Ba$_{6}$RhN (No. 12) / r²SCAN+rVV10 / ΔE$_{f}$ -0.28 eV/atom